Task: estimate the ωB97M-V//ωB97X-D3(BJ) result for the dissociation of gaseous ZnCl(NiPr₂)⁻ into ZnCl and NiPr₂⁻ (remark: not checked against measurements).
Answer: dissociation energy at 0 K 2.68 eV

Q: What does rev-vdW-DF2 give for C in place of one Co atom 2.1 Å below the Al/Co-terminated CoAl(110) surface (C relaxes off the site)?
A: The vertical position of C above the clean surface's outermost atoms is -0.83 Å, the off-site relaxation distance of carbon is 2.19 Å, the distance from the carbon atom to its nearest cobalt neighbor is 1.81 Å, the distance from the carbon atom to its nearest aluminum neighbor is 1.98 Å, the Bader effective charge of C is -1.49 e and the maximal displacement magnitude among host atoms is 0.85 Å.